[HSE06] GeIn₄Pb₃Te₄ (Cm, no. 8): computed band gap = 0.00 eV
[LDA] TiMnCoSn (F-43m), +1.5% biaxial strain in the (001) plane: computed band gap = 0.00 eV
[HSE06+D3] ClOP (P4/nmm, no. 129): computed band gap = 1.84 eV
[r²SCAN] Al3PN2 (P3m1): computed band gap = 0.00 eV